Computed values

We ran PBE on a neutral In-on-Li antisite (next to 4 Ir and 4 Li) in Li2IrIn [F-43m] (32-atom cell) and found that its density of states within about 0.4 eV of the Fermi energy is 0.334 states/eV per atom.

We ran PBEsol on a Cs dopant on a Ba site in BaPtSi3 [I4mm, no. 107] (1 in every 5 substituted) and found that its density of states within about 0.4 eV of the Fermi energy is 0.329 states/eV per atom.